Simulation summary

Calculations on Y2Ni2O5 (Pna2_1) with r2SCAN+U yield a ΔH_f of -2.62 eV per atom. Calculations on Ca2Pd2O5 (P4_2/m) with DFT-r2SCAN yield a ΔH_f of -1.68 eV per atom. With DFT-r2SCAN, we obtain for GeRuO4 (P2_1/m) a ΔH_f of -1.50 eV per atom. With DFT-r2SCAN, we obtain for Fe2Be13B (R-3m) a ΔH_f of -0.07 eV per atom. Calculations on BaIn2RuO6 (P6_3/mmc) with DFT-r2SCAN yield a ΔH_f of -1.60 eV per atom. When CuWO4 (P-1) is measured, the formation enthalpy is -1.9088 eV/atom (298 K). Calculations on CuWO4 (C2/c) with r2SCAN+U yield a ΔH_f of -1.64 eV per atom. Calculations on InO (I4/mmm) with r2SCAN+rVV10 yield a ΔH_f of -1.57 eV per atom. With DFT-r2SCAN, we obtain for Ga2RuO6 (P21/c) a ΔH_f of -1.49 eV per atom. With r2SCAN+rVV10, we obtain for monoclinic NbTe2 a ΔH_f of -0.55 eV per atom. With r2SCAN+rVV10, we obtain for Fe4SnSe3S2 (P1) a ΔH_f of -0.44 eV per atom. Calculations on CrRhAs (P-62m) with DFT-r2SCAN yield a ΔH_f of -0.43 eV per atom. Experiment gives In2Se3 (phase not stated) a formation enthalpy of -82.2 kcal/mol (298 K, combustion calorimetry). With r2SCANh, we obtain for α-In2Se3 (P6_3mc) a ΔH_f of -0.72 eV per atom. Calculations on Ba5GeN2 (P2_1/m) with DFT-r2SCAN yield a ΔH_f of -0.61 eV per atom. With r2SCAN+U+rVV10, we obtain for CuFe(CO3)2 (P-1) a ΔH_f of -1.42 eV per atom. With DFT-r2SCAN, we obtain for CaCr2Bi2 (I4/mmm) a ΔH_f of -0.15 eV per atom. With r2SCAN+U, we obtain for InGaV2O6 (Pna2_1) a ΔH_f of -2.27 eV per atom. Calculations on V2SF4 (P4/nmm) with r2SCAN+U yield a ΔH_f of -2.50 eV per atom. With r2SCAN+U+rVV10, we obtain for Cu2CoSbO5 (P2_1/c) a ΔH_f of -1.16 eV per atom. Calculations on BeP (F-43m) with DFT-r2SCAN yield a ΔH_f of 0.07 eV per atom. Calculations on MgZrTe3 (P63/mmc) with r2SCAN+rVV10 yield a ΔH_f of -0.79 eV per atom. With r2SCAN+rVV10, we obtain for ZrAsF (Pnma) a ΔH_f of -2.21 eV per atom. Calculations on ZnWSiN4 (P4_122) with DFT-r2SCAN yield a ΔH_f of -0.41 eV per atom. With DFT-r2SCAN, we obtain for AlMo4N5 (P3m1) a ΔH_f of -0.67 eV per atom. Calculations on YScHfSe5 (P3m1) with r2SCAN+rVV10 yield a ΔH_f of -1.80 eV per atom.